According to r²SCAN, an In atom (bonded to 5 O; to 6 O without the defect; 2.41 Å from the defect) at an O vacancy (charge 0; the missing O was bonded to 3 In and 1 Ga; nearest metals In at 1.7 Å, Ga at 1.8 Å, In at 2.4 Å, In at 2.6 Å and Zn at 3.3 Å) in amorphous InGaZnO4 of low density (5.53 g/cm³) (remark: such values missed their lab check, which had only other elements; a learned potential made the glass) has an indium-115 quadrupolar coupling C_Q of -201 MHz and an asymmetry parameter of the nuclear quadrupole interaction of 0.51.

At the ωB97M(2) with measured sublimation enthalpies level, the reaction IrCl(CO)3(g) + 3/2 HCHO(g) → Ir(s) + 9/2 CO(g) + H2(g) + HCl(g) (remark: the same calculation in ωB97M-V missed its lab check) shows a ΔH_298K for the reaction of 1.80 eV.

According to r²SCAN, an O vacancy holding one H (charge 0; as H on metal; the missing O was bonded to 3 In and 1 Ga; nearest metals Ga at 1.8 Å, In at 2.4 Å, In at 2.5 Å, In at 2.6 Å and Ga at 3.4 Å) in a-In–Ga–Zn–O with cation ratio In:Ga:Zn = 2:1:2 (remark: not checked against measurements; a learned potential made the glass; it may ionize in a larger cell; this form is never the stable one in HSE06) has a standard deviation σ of the entire In, Ga and H hyperfine pattern in ESR of 144.6 mT, a standard deviation of the complete electron paramagnetic resonance line shape from hyperfine coupling to all indium, gallium and hydrogen nuclei but the single largest contributor of 24.4 mT and a spin-density participation ratio normalised to a cell of about 160 atoms of 0.025.

At the HSE06 on r2SCAN geometries level, an O atom (bonded to 4 In; 2.26 Å from the defect) at an O vacancy holding two H (charge +2; as one H on metal and a hydroxyl; the missing O was bonded to 4 In; nearest metals In at 2.1 Å, In at 2.2 Å, In at 2.3 Å, In at 2.3 Å and In at 3.4 Å) in a-In–Ga–Zn–O with cation ratio In:Ga:Zn = 10:1:1 (remark: such values missed their lab check; a learned potential made the glass) shows a ¹⁷O quadrupolar coupling constant C_Q of 2.76 MHz.

According to transition-state theory on rev-vdW-DF2//r2SCAN+rVV10, the reaction [C4H11O3P]* + Ru(PhEt)(Et-chd) → [C4H11O3P]Ru(PhEt)* + Et-chd (Ru(PhEt)(Et-chd) = (1-ethyl-1,4-cyclohexadiene)(ethylbenzene)ruthenium) at a full inhibitor layer of butylphosphonic acid (bound by BuPO3H2 → PC4H10O3* + ½ H2; 5.7 per nm²), less one molecule per cell, on bare Ru(0001) (1.57 nm² cell, gas at 10 Pa) (remark: not checked against measurements; from a constrained structure, not a true saddle; the final products' energy is unknown; the reference layer relaxed to a lower form; with estimated vibrations) has a log10 of the net turnover frequency in s⁻¹ at 150 °C, neglecting competing reactions of -50.8, a log10 of the net turnover frequency in s⁻¹ at 250 °C, neglecting competing reactions of -41.1 and a log10 of the net turnover frequency in s⁻¹ at 350 °C, neglecting competing reactions of -34.5.

At the RPBE//rev-vdW-DF2 level, the reaction SiCl2OC(CH3)(CHC(CH3)(O))* → acac* + SiCl2* on Ru/Si-terminated CsCl-type RuSi(110) (acac: acetylacetonate) (remark: not checked against measurements) shows a ΔE_rxn (species adsorbed separately) of 0.41 eV.

According to r2SCAN + spin-orbit coupling, antifluorite Ir2P (r2SCAN structure) (remark: the lattice has imaginary phonons at 295 K in one or more functionals) has a ρλ at constant λ of 9.41 ×10⁻¹⁶ Ω m².

According to r²SCAN, Zn+Hf co-substituted rocksalt AlN (cation-site fractions: 8.33% Zn, 8.33% Hf) (stress-free, one quasi-random Al40Zn4Hf4N48 cell) (remark: the same calculation in r2SCAN+rVV10 missed its lab check) has an energy difference from the wurtzite phase, E − E_wurtzite of 329.4 meV per formula unit.

At the GGA-PBEsol level, anatase TiO2:Al,Ta (1 Al and 1 Ta at Ti sites, 16-formula-unit cell) (lowest arrangement found, stress-free, space group Pmm2, the ideal anatase cell's axes a ≤ b) (remark: the same calculation in r2SCAN+rVV10 missed its lab check) shows an a-axis soft-mode frequency of 202 cm⁻¹, a b-axis soft-mode frequency of 193 cm⁻¹, a soft-mode frequency along the c axis of 311 cm⁻¹, a Δε_soft/ε_ion along a of 0.10, a relative contribution of the soft mode to the lattice dielectric constant along b of 0.26 and a soft-mode fraction of the ionic dielectric tensor component ε_ion,cc of 0.20.

According to r2SCAN+rVV10, the reaction Br* + H* → HBr(g) (recombinative desorption) at two neighbouring top atoms (Ge-Br and Ge-H) on H-terminated Ge(111) except at the reaction site (1.25 nm² cell) (remark: this method missed its lab check on barriers; no saddle was found) has an activation barrier of 2.59 eV.

At the HSE06 ΔSCF on r2SCAN+rVV10 geometries level, a C atom (in C9H17N2O3Zr; bonded to H, 2 C and Zr; C-C 1.41 to 1.52 Å, C-Zr 2.50 Å; one of 2 alike) of the adsorbed product of the step O-Zr(C5H5)(NMe2)2* + O3 → O-Zr(NMe2)2(C5H5O3)* (earlier: ZrCp(NMe2)3 binds at O-H and loses NMe2 as HNMe2) on hydroxylated monoclinic ZrO2(-111), with 4.5 bridging OH per nm² (coverage 0.75 per nm²) (remark: not checked against measurements; the product may have lower forms) shows a core-level C 1s binding-energy shift (relative to C bonded to H, 2 C and Zr in gaseous ZrCp(NMe2)3) of -1.40 eV.

According to r2SCAN-D4//ωB97X-D3(BJ), O atom loss from gaseous MoOCl2 to form MoCl2 (remark: not checked against measurements) has a bond dissociation energy (BDE) at 0 K of 6.77 eV.